DFT results

At the r2SCAN+rVV10 level, W(110) on CaZrO3(001) (orthorhombic perovskite structure) shows a vertical distance across the interface of 1.87 Å.
At the r2SCAN+rVV10 level, rutile-type GeO2(110) covered by CuPd(110) shows a vertical distance across the interface of 1.81 Å.
According to r2SCAN+rVV10, BP(110) covered by Sb(0001) has a vertical distance across the interface of 2.08 Å.
At the r2SCAN+rVV10 level, brookite-type TiO2(110) covered by Ag(111) shows a vertical distance across the interface of 2.06 Å.
According to r2SCAN+rVV10, Cu(111) on Sr2TiO4(001) (K2NiF4 structure) has a vertical distance across the interface of 2.58 Å.
According to r2SCAN+rVV10, AlN(10−10) covered by Rh(111) has a vertical distance across the interface of 2.10 Å.
At the r2SCAN+rVV10 level, polar orthorhombic hafnia-type ZrO2(100) covered by Mo(110) shows a vertical distance across the interface of 1.48 Å.
At the r2SCAN+rVV10 level, Pt(111) on Al2SiO5(101) (andalusite structure) shows a vertical distance across the interface of 1.79 Å.
At the r2SCAN+rVV10 level, LaPO4(001) covered by Sb(0001) shows a vertical distance across the interface of 2.38 Å.
According to r2SCAN+rVV10, Hf-terminated SrHfO3(010) covered by TiN(001) has a vertical distance across the interface of 2.12 Å.
According to r2SCAN+rVV10, CuZn(110) on Sr-ended SrZrO3(101) (orthorhombic perovskite structure) has a vertical distance across the interface of 2.56 Å.
According to r2SCAN+rVV10, PtSi(111) covered by Ni(001) has a vertical distance across the interface of 1.70 Å.
According to r2SCAN+rVV10, Pt(001) on TiAl-ended Ti3AlN(001) (antiperovskite structure) has a vertical distance across the interface of 1.79 Å.
According to r2SCAN+rVV10, Au(111) on BaO(001) (rock salt structure) has a vertical distance across the interface of 2.92 Å.
According to r2SCAN+rVV10, Ga(010) on LiTaO3(10−10) (lithium niobate structure) has a vertical distance across the interface of 1.25 Å.
At the r2SCAN+rVV10 level, Mg-terminated KMgF3(001) covered by Zn(0001) shows a vertical distance across the interface of 2.94 Å.
According to r2SCAN+rVV10, Ir(001) on SrMoO4(112) (scheelite structure) has a vertical distance across the interface of 1.50 Å.
At the r2SCAN+rVV10 level, Ag(001) on Na2O(111) (antifluorite structure) shows a vertical distance across the interface of 2.79 Å.
According to r2SCAN+rVV10, AlN(11−20) covered by CuPd(110) has a vertical distance across the interface of 2.02 Å.
According to r2SCAN+rVV10, baddeleyite-type ZrO2(111) covered by Cu(111) has a vertical distance across the interface of 1.61 Å.
According to r2SCAN+rVV10, YAlO3(100) covered by Ir(111) has a vertical distance across the interface of 2.11 Å.
At the r2SCAN+rVV10 level, rock salt-type TaN(110) covered by Na(110) shows a vertical distance across the interface of 1.83 Å.
According to r2SCAN+rVV10, CaO(110) covered by Ir(111) has a vertical distance across the interface of 2.34 Å.
At the r2SCAN+rVV10 level, Al-terminated V2AlC(0001) covered by Pd(111) shows a vertical distance across the interface of 2.01 Å.
At the r2SCAN+rVV10 level, Pb(111) on LaAlO3(10−14) (rhombohedral perovskite structure) shows a vertical distance across the interface of 2.51 Å.
At the r2SCAN+rVV10 level, RuAl(110) on Al2O3(100) (β-gallia structure) shows a vertical distance across the interface of 2.57 Å.
According to r2SCAN+rVV10, B2O3(01−11) covered by Pd(111) has a vertical distance across the interface of 2.36 Å.
According to r2SCAN+rVV10, corundum-type Al2O3(0001) covered by CoAl(110) has a vertical distance across the interface of 1.98 Å.
At the r2SCAN+rVV10 level, CaMoO4(001) covered by Au(001) shows a vertical distance across the interface of 2.52 Å.
At the r2SCAN+rVV10 level, Li2O(111) covered by Al(111) shows a vertical distance across the interface of 2.86 Å.
At the r2SCAN+rVV10 level, Sr(001) on Mo2C(101) (ζ-Fe2N structure) shows a vertical distance across the interface of 1.99 Å.
According to r2SCAN+rVV10, zinc blende-type SiC(110) covered by TiN(001) has a vertical distance across the interface of 2.23 Å.